the In2Sn5(0 1 0) surface (No. 71) (11.2 Å film) was studied in HSE12, where its electron work function equals 4.14 eV. ZrPd5Zn4 (No. 123) was studied in SevenNet-0 (machine-learned potential) (remark: doubtful: it relaxed to a cell whose proportions differ from the given one's by over 8%), where its V/N equals 15.4 Å^3/atom. Within r²SCAN+rVV10, Ga substituting for Pb (GaPb) in BaPbHf2O6 (No. 38) (1 in 4) is found to have a total spin moment per cell of 1 μB and a maximum spin magnetic moment on a single atom of 0.216 μB. Within HSE06, Ca9TeSe2C9 (No. 189) is found to have an E_onset (α = 10 μm⁻¹) of 2.792 eV, a power reflection coefficient at 589 nm of 19.54 %, a n at 589 nm of 2.584, an extinction coefficient at 589 nm of 0.000, a n at 193 nm of 2.350 and an extinction coefficient at 193 nm of 1.264. Within r²SCAN+SOC, Ag2CdGeSe3Te (No. 8) (remark: doubtful: it includes the strain energy of another functional's geometry) is found to have a heat of formation of -0.32 eV/atom. A neutral Y-on-K antisite (YK) in Fr2KYBr6 (No. 225) (40-atom cell, from the pure elements) was studied in r²SCAN, where its formation energy equals 2.96 eV. Within GGA-PBEsol, Mg5Rh6Sn (C2/m) is found to have a DOS within ~0.4 eV of EF of 0.504 states/eV per atom. the Mo3Ge2Si4(1 0 1) surface (No. 139) (9.6 Å film) was studied in GGA-PBEsol, where its electron work function equals 4.75 eV. Within r²SCAN, the Ta2VSi2(1 0 0) surface (No. 127) (9.7 Å film) is found to have a surface energy of 2.77 J/m². Within r²SCAN, Rb2PdO2 (Cmc21) is found to have a heat of formation of -1.11 eV/atom. Within PET-OMat-S (machine-learned potential), InCuHfSe3 (No. 11) is found to have a V/N of 24.8 Å^3/atom. Within HSE06, neutral H in an interstitial position (H_i) in Zr2IrNi3Si4 (No. 115) (40-atom cell) is found to have a DOS within ~0.4 eV of EF of 0.289 states/eV per atom.